Simulation summary

CsKCaBrI3 (space group Imm2), on the lattice of CsRbCaBrI3; MACE-MPA-0 (machine-learned potential) (remark: without LO-TO splitting); highest phonon wavenumber at q = 0 (without LO–TO splitting) 179 cm^-1
La3As2Bi (space group No. 164); GGA-PBEsol (remark: without LO-TO splitting); highest phonon wavenumber at q = 0 (without LO–TO splitting) 171 cm^-1
AuFe4Nb (space group No. 216); r2SCAN meta-GGA (remark: without LO-TO splitting); highest phonon wavenumber at q = 0 (without LO–TO splitting) 394 cm^-1
SnGe5S2Te4 (space group Cm); PET-OMAD-S (machine-learned potential) (remark: without LO-TO splitting); highest phonon wavenumber at q = 0 (without LO–TO splitting) 206 cm^-1
SrCaO2 (space group P4/mmm), on the lattice of CaCdO2; vdW-DF-cx (remark: without LO-TO splitting); highest phonon wavenumber at q = 0 (without LO–TO splitting) 472 cm^-1
LiZn2AlO4 (space group I-42m); MACE-MPA-0 (machine-learned potential) (remark: without LO-TO splitting); highest phonon wavenumber at q = 0 (without LO–TO splitting) 664 cm^-1
In3Al2As4Sb (space group R3m); HSE06 hybrid DFT (remark: without LO-TO splitting); highest phonon wavenumber at q = 0 (without LO–TO splitting) 365 cm^-1
PdFeP (space group No. 129); r2SCAN meta-GGA (remark: without LO-TO splitting); highest phonon wavenumber at q = 0 (without LO–TO splitting) 416 cm^-1
Hf2Si (dihafnium silicide) (space group No. 140), -1% strain applied along the [110] axis; r2SCAN meta-GGA (remark: without LO-TO splitting); highest phonon wavenumber at q = 0 (without LO–TO splitting) 355 cm^-1
Al4AsBi3 (space group No. 160); r2SCAN meta-GGA (remark: without LO-TO splitting); highest phonon wavenumber at q = 0 (without LO–TO splitting) 347 cm^-1
Sr2AlO3H (space group I4mm); GGA-PBEsol (remark: without LO-TO splitting); highest phonon wavenumber at q = 0 (without LO–TO splitting) 926 cm^-1
AlV3Nb2 (space group No. 166), (11-20)-plane biaxial strain: +2.4%; HSE06 hybrid DFT (remark: without LO-TO splitting); highest phonon wavenumber at q = 0 (without LO–TO splitting) 425 cm^-1
A15 SnMo3; PET-MAD-S 1.6 (machine-learned potential) (remark: without LO-TO splitting); highest phonon wavenumber at q = 0 (without LO–TO splitting) 234 cm^-1
Sn4CGe3 (space group No. 38); GGA-PBEsol (remark: without LO-TO splitting); highest phonon wavenumber at q = 0 (without LO–TO splitting) 470 cm^-1
VSr3PO8 (space group No. 160); GGA-PBEsol (remark: without LO-TO splitting); highest phonon wavenumber at q = 0 (without LO–TO splitting) 1010 cm^-1
FeFrF6 (space group No. 166); GGA-PBEsol (remark: without LO-TO splitting); highest phonon wavenumber at q = 0 (without LO–TO splitting) 666 cm^-1